compound & symmetry & theory & D$_{calc}$ [g/cm3] & DOS at the Fermi level [per eV per atom] \\
\hline
Zr$_2$NbCu & P4/mmm, #123 & r2SCAN & 7.50 & 1.022 \\